formula, space group, case, method, remark, E_f [eV]
Ca₂CrO₇P, No. 8, "neutral V(O) center (site 2 of 5), 33-atom simulation cell, with respect to the elemental phases", HSE06, doubtful: it includes the strain energy of another functional's geometry, 4.49
GaY₃Zn₂, No. 123, "neutral Oᵢ center, 24-atom simulation cell, with respect to the elemental phases", OFR2, doubtful: it includes the strain energy of another functional's geometry, -4.53
BaCu₂O₄, No. 88, "neutral V(O) center, 28-atom simulation cell, with respect to the elemental phases", PBEsol, -, 1.58
GeNi₅Pt₃Si₃, No. 6, "neutral V(Pt) center (10-fold site), 24-atom simulation cell, with respect to the elemental phases", HSE06, doubtful: it includes the strain energy of another functional's geometry, 1.72
Mg4Rh2AuCu, R-3m, "neutral Cu vacancy, 32-atom cell, from the pure elements", PET-OMat-S (machine-learned potential), -, 0.54
Au4Ag7, P-6m2, "neutral Au vacancy (11-fold site), 33-atom cell, Au-rich", PET-OMat-S (machine-learned potential), -, 0.62
Si₃Y₄, No. 220, "neutral Oᵢ center, supercell size: 28 atoms, chemical potential limit: Si-rich", PBEsol, -, -3.68
Ga₅O₈Zn, No. 119, "neutral V(Ga) center (6-fold site), 28-atom simulation cell, with respect to the elemental phases", r²SCAN, -, 1.82